Calculated properties

crystal & space group & case & theory & remark & result \\
\hline
CuGeO$_{3}$ (copper germanate) & - & Li$_\text{Cu}$ in a sheet, 1 in 6 & r²SCAN & - & total spin moment per cell 4 Bohr magnetons; largest on-site spin moment 0.685 Bohr magnetons \\
β-lutetium pyrosilicate & - & Sn$_\text{Lu}$, 1 in 6 & r²SCAN & - & total spin moment per cell 1 Bohr magnetons; largest on-site spin moment 0.246 Bohr magnetons \\
Cd$_{2}$Zn$_{2}$Se$_{3}$Te & C2 & Bi$_\text{Te}$, 1 in 4 & BEEF-vdW & doubtful & total spin moment per cell 0.333 Bohr magnetons; largest on-site spin moment 0.093 Bohr magnetons \\
Ti$_{6}$Co$_{5}$ intermetallic & Cmmm & H$_\text{i}^{×}$, 33-atom cell & GGA-PBEsol & doubtful & total spin moment per cell 4.578 Bohr magnetons; largest on-site spin moment 0.545 Bohr magnetons \\
W$_{2}$Mo$_{2}$S$_{5}$Te$_{3}$ & P3m1 & Bi$_\text{Te}$ (site 3 of 3), 1 in 9 & LDA & doubtful & total spin moment per cell 0.006 Bohr magnetons; largest on-site spin moment 0.001 Bohr magnetons \\
monoclinic zinc tungstate & - & boron dopant on a zinc site, 1 in 4 & r²SCAN & - & total spin moment per cell 1 Bohr magnetons; largest on-site spin moment 0.436 Bohr magnetons \\
CoCrFeO$_{4}$ (cobalt chromium iron oxide) & Imma & V$_\text{O}^{×}$ (next to 1 Co, 2 Cr and 1 Fe), 28-atom cell & HISS & not the ground state; doubtful: the run may have ended in a false, metastable or unconverged electronic or spin state & total spin moment per cell 42 Bohr magnetons \\
VTeSe$_{4}$ & C2/m & Sb$_\text{Te}$, 1 in 6 & HSE06+D3(BJ) & - & total spin moment per cell 7.009 Bohr magnetons; largest on-site spin moment 1.742 Bohr magnetons \\
LaHfNO2 & I212121 & neutral N vacancy, 30-atom cell & r²SCAN & - & total spin moment per cell 1 Bohr magnetons; largest on-site spin moment 0.096 Bohr magnetons \\
AgHgSI & Pmma & Se substituting for I (6-fold site), 1 in 8 & GGA-PBEsol & - & total spin moment per cell 0.997 Bohr magnetons; largest on-site spin moment 0.227 Bohr magnetons \\
cubic magnesium peroxide & - & Pt$_\text{Mg}$, 6.25% Pt & TPSS & doubtful: the cell's symmetry or starting geometry may have kept it from a lower structure & total spin moment per cell 2 Bohr magnetons; largest on-site spin moment 1.256 Bohr magnetons \\
NbMnPt$_{14}$ intermetallic & P4/mmm & V$_\text{Pt}^{×}$ (site 2 of 5), 32-atom cell & HSE06 & doubtful & total spin moment per cell 15.29 Bohr magnetons \\
K2CaSnO4 & P2/m & neutral K-on-Ca antisite, 32-atom cell & LDA & - & total spin moment per cell 1 Bohr magnetons; largest on-site spin moment 0.179 Bohr magnetons \\
CsNaCuP (cesium sodium copper phosphide) & P2$_{1}$/m & Si$_\text{P}$, 1 in 8 & GGA-PBEsol & doubtful: the moment doesn't fit the electron count, so bands are partly filled on this k-mesh & total spin moment per cell 0.759 Bohr magnetons; largest on-site spin moment 0.108 Bohr magnetons \\
InGaAl4P6 & P3m1 & Zn substituting for In, 1 in 4 & B3PW91 & doubtful & total spin moment per cell 0.000 Bohr magnetons; largest on-site spin moment 0.000 Bohr magnetons \\
Mg$_{3}$Cd$_{5}$S$_{8}$ (magnesium cadmium sulfide) & R3m & V$_\text{Mg}^{×}$ (site 2 of 3), 48-atom cell & r²SCAN & - & total spin moment per cell 1.94 Bohr magnetons; largest on-site spin moment 0.304 Bohr magnetons \\
hexagonal WO3 & P6/mmm & Mn substituting for W, 1 in 6 & r2SCAN+SOC & doubtful: the moment doesn't fit the electron count, so bands are partly filled on this k-mesh & total spin moment per cell 4.049 Bohr magnetons; largest on-site spin moment 2.384 Bohr magnetons; max. abs. orbital moment on a single atom 0.021 Bohr magnetons \\
InGa5P3As3 & P3m1 & Pb substituting for In, 1 in 4 & HSE06 & doubtful & total spin moment per cell 0.000 Bohr magnetons; largest on-site spin moment 0.000 Bohr magnetons \\
Ga$_{6}$Al$_{2}$As$_{7}$Sb & Pmm2 & V$_\text{As}^{×}$ (site 2 of 4), 32-atom cell & DD-PBE0 & doubtful & total spin moment per cell 0.000 Bohr magnetons; largest on-site spin moment 0.000 Bohr magnetons \\
InGa$_{3}$P$_{2}$As$_{2}$ & R3m & Sn$_\text{As}$ (site 1 of 4), 1 in 12 & GGA-PBEsol & doubtful & total spin moment per cell 0.220 Bohr magnetons; largest on-site spin moment 0.019 Bohr magnetons \\
Li$_{2}$MgBr$_{4}$ (lithium magnesium bromide) & Cmmm & Au$_\text{Mg}$, 1 in 8 & PBEsol+SOC & - & total spin moment per cell 0.987 Bohr magnetons; largest on-site spin moment 0.363 Bohr magnetons; max. abs. orbital moment on a single atom 0.187 Bohr magnetons \\
Ag3TaSe2Te2 & Cmm2 & Br substituting for Te, 1 in 8 & GGA-PBEsol & - & total spin moment per cell 1 Bohr magnetons; largest on-site spin moment 0.361 Bohr magnetons \\
Pb$_{4}$AsI$_{5}$ & P$\bar{1}$ & Pb$_\text{I}^{×}$ (site 1 of 3), 30-atom cell & HSE06 & doubtful & total spin moment per cell 1 Bohr magnetons; largest on-site spin moment 0.393 Bohr magnetons \\
1T-tin disulfide & - & Be$_\text{Sn}$, 1 in 9 & BEEF-vdW & - & total spin moment per cell 1.998 Bohr magnetons; largest on-site spin moment 0.199 Bohr magnetons \\